Calculated properties

PBEsol predicts that CoNi7Al8 [Pmmm] (-1% biaxial strain in the (001) plane) has an electronic DOS in a window of about ±0.4 eV centered on the Fermi energy of 0.472 states/eV per atom, a spin polarisation near the Fermi level of -1.56 % and a highest spin moment of any atom of 0.399 Bohr magnetons.